First-principles data

At the r2SCAN+rVV10 on rescaled r2SCAN geometries level, the V_Al–Cl complex in niobium trialuminide in I4/mmm (lowest-energy Al site, Cl coordinated by 4 Nb and 8 Al) (remark: not checked against measurements) shows a binding energy of interstitial chlorine to the vacancy excluding ZPE (positive for attraction) of 4.66 eV and a trapping energy of interstitial chlorine at the vacancy (positive if trapping is favourable, including r2SCAN zero-point energy) of 4.69 eV.

According to r2SCAN, the V_Mo–Cl complex in molybdenum phosphide in P-6m2 (Cl coordinated by 2 Mo and 6 P) (remark: not checked against measurements) has a binding energy of interstitial chlorine to the vacancy excluding ZPE (positive for attraction) of 3.61 eV and a vacancy trapping energy of interstitial chlorine with zero-point correction (positive when trapping is favorable) of 3.63 eV.

According to r2SCAN+rVV10 on rescaled r2SCAN geometries, the V_C–Cl complex in tungsten carbide in P-6m2 (Cl coordinated by 6 W and 8 C) (remark: not checked against measurements; the small cell strains the interstitial, raising its energy) has a binding energy of interstitial chlorine to the vacancy excluding ZPE (positive for attraction) of 7.97 eV and a trapping energy of interstitial chlorine at the vacancy (positive if trapping is favourable, including r2SCAN zero-point energy) of 7.96 eV.

At the r2SCAN level, the V_Si–Cl complex in palladium silicide in P-62m (lowest-energy Si site, Cl coordinated to 9 Pd) (remark: not checked against measurements) shows a binding energy of interstitial chlorine to the vacancy excluding ZPE (positive for attraction) of 2.38 eV and a vacancy trapping energy of interstitial chlorine with zero-point correction (positive when trapping is favorable) of 2.37 eV.